Crystal; Symmetry; Case; Functional; Remark; Result
BaO8P2Si; C2/m, #12; -1.6% biaxial strain in the (001) plane; GGA-PBEsol; doubtful; hole mass (harmonic mean over directions) 2.228 m_e
GeInP; P3m1, #156; on the lattice of AlGeP; GGA-PBEsol; -; "hole mass (harmonic mean over directions) 0.126 m_e; median energy of the optical transitions 3.990 eV"